First-principles data

compound	space group	case	functional	volume [Å³/atom]
Cd₂SnPbPAs₃	P1	+1% (001) biaxial strain	PET-OMat-S (machine-learned potential)	30
Hf2FeNi9	P4/mmm	-	r²SCAN	12